Calculated properties

Formula  Symmetry  Theory  Remark  Result
Y4AsN3  Pm-3m, no. 221  hybrid DFT (HSE06)  doubtful: the gap is so narrow that the bands may be inverted  conduction-band effective mass 0.10 m_e
CaSnO2S  P4mm  MACE-MPA-0 (machine-learned potential)  -  E_f -1.96 eV per atom